Simulation summary

formula	space group	theory	net magnetic moment μ [μB per atom]
tetragonal Sc3Co4Al	I4/mmm	DFT-PBE	0.00
monoclinic LaLuO2F2	P21	DFT-HSE06	0.00
Mn5Ti3O12	P1	r2SCAN+U	0.00
monoclinic Si(SeO3)2	P21/c	DFT-PBE	0.00